Simulation summary

1. amorphous Al2O3 with 7.2 OH/nm², inhibitor layer of isopropanol (bound by iPrOH + OH* → C3H7O* + H2O), 1.11 nm² slab cell, inhibitor loading 0.9 molecules/nm²: r²SCAN+rVV10 (remark: one patch of a glass that a learned potential made; the slab has a lower form) average length of the O–Al bonds anchoring the molecules to the surface 1.86 Å, mean net Bader charge of the largest adsorbed fragment per molecule -0.87 e, change in the cell's dipole moment from the uninhibited surface (positive if its positive end points outward) 0.09 e Å